Compound, Case, Theory, Remark, Result
interstitial H in non-crystalline In-Zn oxide of metal ratio In:Zn = 1:2, "electron chemical potential at the CBM, ½H2 as the reservoir", HISS, a learned potential made the glass; not checked against measurements, "std. dev. of formation energy over sites, q = +1 0.24 eV"
two H sitting in one O vacancy of amorphous In-Ga-Zn oxide having In:Ga:Zn = 1:3:2, "Fermi level at the conduction-band minimum, relative to ½O2 and ½H2", DD-PBE0, a learned potential made the glass; not checked against measurements, "std. dev. of formation energy over sites, q = +2 0.50 eV; std. dev. of formation energy over sites, q = 0 0.29 eV"
an O vacancy holding one H in amorphous InGaZnO4 (cooled at 270 K/ps), "Fermi level at the conduction band minimum, against ½O2 and ½H2", HISS, "a learned potential made the glass; not checked against measurements; some of its traps are shallow in r2SCAN, and may ionise in a larger cell", "std. dev. of formation energy over sites, q = -1 0.68 eV"
one H substituting for O in amorphous In-Ga-Zn oxide (In:Ga:Zn = 1:1:2), "Fermi level at the conduction-band minimum, relative to ½O2 and ½H2", DFT-r2SCAN, a learned potential made the glass; not checked against measurements, "std. dev. of formation energy over sites, q = +1 0.35 eV"
an O vacancy in amorphous In-Ga-Zn oxide (In:Ga:Zn = 1:1:4), "Fermi level at the conduction band minimum, against ½O2", HSE06 (relaxed in HSE06), a learned potential made the glass; not checked against measurements, "std. dev. of formation energy over sites, q = +2 0.64 eV"
N dopant at the O site of amorphous In-Zn-O with cation ratio In:Zn = 1:5, "Fermi level at the conduction-band minimum, relative to ½N2 and ½O2", DFT-HSE06, "a learned potential made the glass; not checked against measurements, and a related check on crystals missed", "std. dev. of formation energy over sites, q = +1 0.40 eV; std. dev. of formation energy over sites, q = -1 0.22 eV"
Cl on O's site in amorphous In-Ga oxide (In:Ga = 1:2), "Fermi level at the conduction band minimum, against ½Cl2 and ½O2", DD-PBE0, "a learned potential made the glass; not checked against measurements; some of its traps are shallow in r2SCAN, and may ionise in a larger cell", "std. dev. of formation energy over sites, q = -1 0.65 eV"
an O vacancy in amorphous In2O3, "Fermi level at the conduction band minimum, against ½O2", DFT-r2SCAN, "a learned potential made the glass; not checked against measurements; some of its traps are shallow in r2SCAN, and may ionise in a larger cell", "std. dev. of formation energy over sites, q = 0 0.34 eV"
N on O's site in amorphous In-Ga-Zn oxide (In:Ga:Zn = 2:1:3), "Fermi level at the conduction band minimum, against ½N2 and ½O2", HISS, "a learned potential made the glass; not checked against measurements, and a related check on crystals missed; a single hole may be bound too weakly", "std. dev. of formation energy over sites, q = 0 0.24 eV"
one H substituting for O in amorphous In-Sn-Zn oxide (In:Sn:Zn = 3:1:2), "Fermi level at the conduction-band minimum, relative to ½O2 and ½H2", DFT-r2SCAN, a learned potential made the glass; not checked against measurements, "std. dev. of formation energy over sites, q = +1 0.31 eV"
"Cl_i defect in amorphous In-Ga-Zn oxide, cation ratio In:Ga:Zn = 4:1:1", "electron chemical potential at the CBM, ½Cl2 as the reservoir", HISS, a learned potential made the glass; not checked against measurements, "std. dev. of formation energy over sites, q = -1 0.52 eV"
"H_i defect in amorphous In-Ga-Zn oxide, cation ratio In:Ga:Zn = 4:2:3", "electron chemical potential at the CBM, ½H2 as the reservoir", HSE06 (relaxed in HSE06), a learned potential made the glass; not checked against measurements, "std. dev. of formation energy over sites, q = +1 0.17 eV; SD over sites of the formation energy E_f in the -1 charge state (non-hydride configurations excluded at -1) 0.44 eV"
interstitial O in non-crystalline In-Zn oxide of metal ratio In:Zn = 2:1, "electron chemical potential at the CBM, ½O2 as the reservoir", DFT-HSE06, "a learned potential made the glass; not checked against measurements, and a related check on crystals missed", "std. dev. of formation energy over sites, q = 0 0.21 eV; std. dev. of formation energy over sites, q = -2 0.22 eV"
interstitial H in non-crystalline In-Zn oxide of metal ratio In:Zn = 1:3, "electron chemical potential at the CBM, ½H2 as the reservoir", HSE06 (relaxed in HSE06), a learned potential made the glass; not checked against measurements, "std. dev. of formation energy over sites, q = +1 0.19 eV"
N on O's site in amorphous Ga-Zn oxide (Ga:Zn = 1:5), "Fermi level at the conduction band minimum, against ½N2 and ½O2", DFT-r2SCAN, "a learned potential made the glass; not checked against measurements, and a related check on crystals missed; a single hole may be bound too weakly", "std. dev. of formation energy over sites, q = 0 0.16 eV"
substitutional F at the O site in a-InGaZnO with In:Ga:Zn = 2:1:2, "Fermi level at the conduction-band minimum, relative to ½F2 and ½O2", DFT-r2SCAN, a learned potential made the glass; not checked against measurements; some sites trap no further electrons, "std. dev. of formation energy over sites, q = +1 0.31 eV"